Computed values

Calculations on orthorhombic Rh$_{5}$W (space group Amm2, No. 38) with r2SCAN meta-GGA yield an optical dielectric constant (real part, 633 nm) of -11 and an imaginary part of the dielectric function at 633 nm of 43. With r2SCAN meta-GGA, we obtain for tetragonal Ca$_{2}$Ga$_{4}$SiZn$_{3}$ (space group P$\bar{4}$m2, No. 115) an optical dielectric constant (real part, 633 nm) of 2.8 and an imaginary part of the dielectric function at 633 nm of 25. Calculations on rhombohedral PtRu$_{2}$Y$_{4}$ (space group R$\bar{3}$m, No. 166) with r2SCAN meta-GGA yield an optical dielectric constant (real part, 633 nm) of -6.9 and an imaginary part of the dielectric function at 633 nm of 18. Calculations on monoclinic Co$_{2}$PdZr$_{8}$ (space group C2/m, No. 12) with r2SCAN meta-GGA yield an optical dielectric constant (real part, 633 nm) of -0.10 and an imaginary part of the dielectric function at 633 nm of 23. With r2SCAN meta-GGA, we obtain for orthorhombic Ag$_{5}$AlPd$_{2}$ (space group Pbam, No. 55) an optical dielectric constant (real part, 633 nm) of -13 and an imaginary part of the dielectric function at 633 nm of 7.5. With r2SCAN meta-GGA, we obtain for monoclinic C$_{6}$MgTa$_{5}$ (space group C2/m, No. 12) an optical dielectric constant (real part, 633 nm) of 0.88 and an imaginary part of the dielectric function at 633 nm of 10. Calculations on tetragonal Al$_{3}$PdY$_{4}$ (space group P4/mmm, No. 123) with r2SCAN meta-GGA yield an optical dielectric constant (real part, 633 nm) of -3.0 and an imaginary part of the dielectric function at 633 nm of 28. With r2SCAN meta-GGA, we obtain for orthorhombic CuS$_{4}$Sn$_{2}$Tl (space group Cmcm, No. 63) an optical dielectric constant (real part, 633 nm) of 5.3 and an imaginary part of the dielectric function at 633 nm of 4.5. With r2SCAN meta-GGA, we obtain for orthorhombic YZn$_{2}$Zr$_{2}$ (space group Cmcm, No. 63) an optical dielectric constant (real part, 633 nm) of 2.7 and an imaginary part of the dielectric function at 633 nm of 23. Calculations on tetragonal Pt$_{2}$Th (space group I4/mmm, No. 139) with r2SCAN meta-GGA yield an optical dielectric constant (real part, 633 nm) of 11 and an imaginary part of the dielectric function at 633 nm of 25. With r2SCAN meta-GGA, we obtain for rhombohedral Al$_{7}$Cu$_{2}$Zr$_{3}$ (space group R$\bar{3}$m, No. 166) an optical dielectric constant (real part, 633 nm) of 4.3 and an imaginary part of the dielectric function at 633 nm of 26. Calculations on monoclinic Ga$_{2}$NiZn$_{8}$ (space group C2/m, No. 12) with r2SCAN meta-GGA yield an optical dielectric constant (real part, 633 nm) of -15 and an imaginary part of the dielectric function at 633 nm of 33.